DFT results

| Formula | Case | Functional | Remark | Result |
|---|---|---|---|---|
| (11-20) surface of α-AlF<sub>3</sub> | ligand transfer F* + SiCl4 → Cl* + SiFCl3, which hands Cl to a top Al atom (originally bonded to 5 F), 1.39 nm^2 surface supercell | rev-vdW-DF2//r²SCAN+rVV10 | r2SCAN+rVV10 missed its lab check on barriers | E<sub>a</sub> from the adsorbed state 0.39 eV; TS energy relative to separated reactants -0.18 eV; E<sub>a</sub>,rev (from the adsorbed products) 0.39 eV |
| clean GaP(110) | reaction H2O(g) → OH* + H* (dissociative adsorption; OH goes to the Ga atom and H to the P atom) at two bonded surface atoms (bare Ga and bare P), 1.25 nm² cell | HSE06-D3(BJ)//r²SCAN+rVV10 | r2SCAN+rVV10 missed its lab check on barriers | activation energy E<sub>a</sub> measured from the adsorbed state 1.60 eV; E<sub>TS</sub> relative to the separated reactants 0.56 eV; reverse barrier 1.29 eV |
| amorphous Zn2SiO4 | reaction Si-O + NH3 → Si-NH2 + H-O of one molecule with one Si-O bond, mean over 3 typical bonds | r²SCAN on r²SCAN+rVV10 geometries | barely checked against measurements; a learned potential made the glass; probably about 0.2 eV too low, to judge by coupled cluster on molecules; the search is unsure in glasses with a metal; at some sites the attacked bond doesn't fully break; includes the molecule's move from another atom, where it may react more easily; at some sites a higher saddle may lie on the way | E<sub>TS</sub> − E(lowest state of the molecule beside the bond) 1.59 eV |
| hydroxylated (0001) surface of hexagonal La<sub>2</sub>O<sub>3</sub> with 10.0 OH groups per nm² | reaction O-H* + O-Zr(NEtMe)3* → (O)2Zr(NEtMe)2* + HNEtMe (later ligand exchange; following O-H* + Zr(NEtMe)4 → O-Zr(NEtMe)3* + HNEtMe; the grafted Zr is bonded to one O and one OH of the surface), periodic surface cell, 1.20 nm² | r²SCAN+rVV10 | this method missed its lab check on barriers | reaction barrier 0.24 eV; activation energy of the reverse reaction starting from the adsorbed products 0.78 eV; E<sub>a</sub>,overall incl. desorption (largest energy increase from any state to a later one) 0.85 eV |
| Ge(111) whose top-layer Ge atoms each carry one F | etch step Cl2(g) → Cl (on its neighbour Ge) + Cl (on the site's own Ge), with the surface's Ge-Ge (the named bond) parted (the first reaction of Cl2 near the Ge-Ge back bond of (*Ge)2GeF2; once the site has reacted with 1 F2), 1.25 nm^2 surface supercell | HSE06-D3(BJ)//r²SCAN+rVV10 with a ωB97M-V cluster correction | r2SCAN+rVV10 missed its lab check on barriers; an adsorbed atom starts beneath the surface; another bond may react more easily | E<sub>a</sub> from the adsorbed state 1.52 eV; TS energy relative to separated reactants 1.30 eV; reverse barrier 2.79 eV; overall barrier (largest rise from any state to a later one) 1.52 eV |
| NH<sub>2</sub>/OH/NH-terminated a-Si<sub>2</sub>N<sub>2</sub>O (1.7, 3.4 and 3.4 groups/nm², respectively) | etch step (*NH)2(*O)SiF + HCl(g) → (*NH)2SiClF + *OH (HCl breaking the Si-O back bond), Si center with initial d(Si–F) = 1.59 Å, d(Si–O) = 1.64 Å and d(Si–N) = 1.69, 1.71 Å, breaking the 1.64 Å bond, cell area 1.18 nm² | HSE06-D3(BJ)//r²SCAN+rVV10 | r2SCAN+rVV10 missed its lab check on barriers; a higher saddle may lie on the way; a proton is already shared or passed in the adsorbed state; its edge-sharing tetrahedra may be unusually reactive; one patch of a glass that a learned potential made; one site of one small amorphous model; the surface is metastable, as it has a lower form | E<sub>a</sub> (from the adsorbed state) 1.94 eV |
| OH/H-terminated Si<sub>0.5</sub>Ge<sub>0.5</sub>(100) (OH on Si and H on Ge in each dimer, alternating sides of the row) | etch step (*GeH)(*Si)2Si(OH) + H2O(g) + H2O(g) → (*GeH)(*Si)Si(OH)2 + *SiH + H2O(g) (H2O breaking the Si-Si back bond, with a second H2O as the proton's relay), scission of the 2.36 Å bond at the Si center initially coordinated by one O (1.66 Å), two Si (2.35, 2.36 Å) and one Ge (2.47 Å), 1.22 nm² cell | HSE06-D3(BJ)//r²SCAN+rVV10 with a ωB97M-V cluster correction | r2SCAN+rVV10 missed its lab check on barriers; one random arrangement of the alloy | E<sub>a</sub> (from the adsorbed state) 1.94 eV; barrier height relative to the separated reactants 0.71 eV; reverse barrier height measured from the adsorbed product state 1.98 eV |
| fluorinated α-Al<sub>2</sub>O<sub>3</sub>(0001), θ(F) = 10.2 nm⁻² | ligand transfer F* + Ga(NMe2)3 → NMe2* + GaF(NMe2)2, which hands NMe2 to a top Al atom (originally bonded to 2 O and 2 F), 1.37 nm^2 surface supercell | RPBE//r²SCAN+rVV10 | r2SCAN+rVV10 missed its lab check on barriers; a higher saddle may lie on the way; a lower path may exist; the saddle may be that of another motion; the starting site has a lower form | E<sub>a</sub> from the adsorbed state 1.12 eV; TS energy relative to separated reactants 0.98 eV; E<sub>a</sub>,rev (from the adsorbed products) 1.20 eV; E<sub>a</sub>,overall (largest rise from any state to a later one, incl. desorption) 1.12 eV |